Computed values

According to MS1, VMoSi2 (Pmm2, #25) has an E_form of -0.16 eV/atom.

At the LDA level, AgYPd2 (P4/mmm, #123) shows an E_form of -0.59 eV/atom.

According to r²SCAN+D3(BJ)-ATM, ordered Cd0.6Hg0.4Te (Imm2, #44) has an E_form of -0.39 eV/atom.

According to PBEsol, Tl5P3S3 (Pmm2, #25) has an E_form of 0.09 eV/atom.

According to PBEsol, MoGa3 (Pm-3m, #221) has an E_form of 0.11 eV/atom.

According to PBEsol, MgRuSi2O6 (C2/m, #12) has an E_form of -1.99 eV/atom.

At the SevenNet-l3i5 (machine-learned potential) level, CaPd3B (P4mm, #99) shows an E_form of -0.58 eV/atom.

According to BEEF-vdW, HfAu2 (I4/mmm) has an E_form of -0.48 eV/atom.